First-principles data

DFT-PBEsol run on Ga3AlNSb3 (space group Pm) finished: E_f = -0.04 eV per atom
DFT-r2SCAN run on Ti3CuRh2 (space group P4/mmm) finished: E_f = -0.56 eV per atom
r2SCAN+rVV10 run on OsPt5 (space group Cmmm) finished: E_f = 0.09 eV per atom
DFT-PBEsol run on V6WSn (space group Pm-3) finished: E_f = -0.06 eV per atom